Calculated properties

Q: What does a mean-field microkinetic model on rev-vdW-DF2 (worse than guessing on published processes) give for Mo thermal ALD on Mo(110) (precursor: Mo(C6H5C2H5)2, reactant: (CH3)2NNH2) (doses: 10 Pa for 2 s then 100 Pa for 10 s, with 5 s purges, PhEt: ethylbenzene) (remark: this model missed its lab check; the model has no sink for the precursor's carbon, so any that stays limits growth; saturation is unsure, as dense layers rebuild the surface; no growth of Mo, with solid C favoured; that may be false, as this functional puts deposition too far uphill)?
A: The net GPC (Mo, 100 °C) is 0.00 atoms/nm², the net GPC (Mo, 300 °C) is 0.00 atoms/nm² and the net GPC (Mo, 400 °C) is 0.00 atoms/nm².